First-principles data

Crystal  Space group  Case  Theory  Remark  Result
IrF6* → IrF5* + F* elementary reaction on Si-terminated IrSi ((011) facet, axes b < a < c) with an Cl precoverage of 7.6 per nm²  -  lateral cell area: 1.57 nm²  r2SCAN+rVV10//rev-vdW-DF2  the same calculation in rev-vdW-DF2 missed its lab check on clean surfaces' barriers; the barrier may be too high, as the path starts above the reactants' lowest state; the layer rearranges into a higher form than its reference, and a lower one may exist; any barrier to entering the layer is left out; the saddle is mainly another motion than the bond's breaking  E_TS relative to the gas-phase reactant -2.44 eV
slab model of the orthorhombic Pca21 ZrO2 (010) surface (free-standing, 2 cation layers)  -  top and bottom surfaces each with 2 adsorbed H2O per 27 Å² cell, polar direction c  PBEsol on r2SCAN+rVV10 geometries  not checked against measurements  energy with respect to the bulk monoclinic (P21/c) phase and isolated H2O at 0 K -85.7 meV per cation
O-precovered W(110) (0.5 ML, 3-fold hollows, 2×1 overlayer)  -  reaction H2 → H* + H* (dissociative adsorption), lateral cell area of 1.13 nm²  r2SCAN+rVV10  -  d(H–H) at the TS (bond cleaved) 0.76 Å; lower limit of the transition-state imaginary frequency 271 cm⁻¹
the aqueous oxidation of the Si-Si bond of SiF3-SiH2PH2 (a cluster model of phosphorus-doped silicon) by HO2⁻  -  3 further explicit waters, etchant at 1 mol/L, multistep oxidation  PBE0-D3(BJ)/SMD//B3LYP-D4  this method missed its lab check  ΔG‡ at 25 °C (maximum rise in G from the reactants or any prior minimum) 22.2 kJ/mol; log10 of the reaction rate per bond in 1/s from the Eyring equation at 25 °C with 1 M etchant 8.9
gas-phase protolysis Ta((CH3)3CN)(N(CH3)2)3 + N2H4 → Ta((CH3)3CN)(N(CH3)2)2(NH2NH) + HN(CH3)2  -  -  PW6B95-D3(BJ)//ωB97X-D3(BJ)  the same calculation in ωB97M-V missed its lab check on transition metals' reaction enthalpies  ΔH_rxn at 298 K -23.4 kJ/mol
amorphous In-Ga-Zn oxide (In:Ga:Zn = 1:3:6)  -  Zn atom (bonded to 4 O; 2.65 Å from the defect) at interstitial H (charge -1; as a hydroxyl; nearest metals Zn at 2.6 Å, Zn at 2.7 Å, Zn at 2.9 Å, Ga at 3.0 Å and In at 3.2 Å)  HSE06 on r2SCAN geometries  such values missed their lab check; a learned potential made the glass; it may ionize in a larger cell; metals trap two of the electrons, and in HSE06 such forms are almost never as stable as charge +1; the sign means little, as η is near 1  zinc-67 quadrupolar coupling C_Q 10.8 MHz
corundum (aluminum oxide)  -  (Si_Al + C_O) complex, in the q = -3 charge state  r2SCAN meta-GGA  such values missed their lab check  initial-state O 1s BE shift vs. the perfect crystal (avg. of 2 atoms, 2.1 Å from defect center) -0.59 eV; O 1s binding energy shift from the defect-free crystal in the initial-state approximation, for one atom 2.6 Å from the defect centre (lower value of 2 site types at this distance) -2.48 eV; initial-state O 1s core-level shift (CLS, binding-energy scale) from pristine bulk for one atom in the shell 2.6 Å from the defect center, higher in value of the shell's 2 site classes -2.34 eV; initial-state O 1s BE shift vs. the perfect crystal (avg. of 2 atoms, 2.9 Å from defect center) -1.60 eV; O 1s binding energy shift from the defect-free crystal in the initial-state approximation, for one atom 3.0 Å from the defect centre (lower value of 2 site types at this distance) -2.09 eV; initial-state O 1s core-level shift (CLS, binding-energy scale) from pristine bulk for one atom in the shell 3.0 Å from the defect center, higher in value of the shell's 2 site classes -1.63 eV
(010)-oriented β-Ga2O3 with a hydroxylated surface (5.8 bridging and 5.8 terminal OH per nm²), treated with HF to an adsorbed density of 2.9 nm⁻²  -  removal of one surface atom as H2O(g), A = 1.37 nm² per surface cell  rev-vdW-DF2//r2SCAN+rVV10  not checked against measurements; an upper bound; the starting surface has a lower form  lowest removal energy found among the sites, with any ligands supplied by the surface 0.86 eV
amorphous InGaO_x (In/Ga = 1/5)  -  O atom (bonded to 3 Ga; 3.74 Å from the defect) at interstitial H (charge +1; as a hydroxyl; nearest metals Ga at 2.4 Å, Ga at 2.5 Å, In at 2.5 Å, Ga at 2.7 Å and Ga at 3.3 Å)  LAK on r2SCAN geometries  such values missed their lab check; a learned potential made the glass  ¹⁷O QCC (C_Q) 6.24 MHz
ordered Hf0.5Zr0.5O2  Pc, No. 7  (Ta_Hf + Mg_Hf) complex, polar orthorhombic phase, Hf and Zr in alternate (001) planes, charge 0, spin 1/2, about C1 symmetry, nucleus: Mg with 6 O at 2.08 to 2.29 Å, part of the defect, 2.1 Å from the atom with the most spin  DD-PBE0 on HSE06 geometries  -  ²⁵Mg quadrupolar coupling constant C_Q 4.34 MHz; spin-up minus spin-down electron count in the atom's Voronoi cell -0.004 electrons
gaseous WCl5(C2H4)  -  name: pentachloro(ethylene)tungsten  G0W0@ωB97X-D3(BJ)//ωB97X-D3(BJ)  not checked against measurements  binding energy of the occupied level numbered 13 from the HOMO, degenerate sets counted once 14.4 eV; binding energy of the occupied level numbered 14 from the HOMO, degenerate sets counted once 15.0 eV; binding energy of the occupied level numbered 15 from the HOMO, degenerate sets counted once 16.1 eV; binding energy of the occupied level numbered 16 from the HOMO, degenerate sets counted once 17.6 eV; binding energy of the occupied level numbered 17 from the HOMO, degenerate sets counted once 20.8 eV; binding energy of the occupied level numbered 18 from the HOMO, degenerate sets counted once 24.4 eV
hafnium mononitride  Fm-3m, No. 225  random distribution of Cu on the Hf sublattice, concentration 24% on the hafnium sublattice, 12.0 per 100 sites overall  GGA-PBEsol  the lattice partly rebuilt itself on relaxing; not fully relaxed  d_min(Cu–Cu) 2.40 Å; minimum interatomic distance r_min for Cu-Hf pairs 2.62 Å; minimum interatomic distance r_min for Cu-N pairs 1.82 Å; d_min(Hf–Hf) 3.04 Å; minimum interatomic distance r_min for Hf-N pairs 2.00 Å; d_min(N–N) 2.83 Å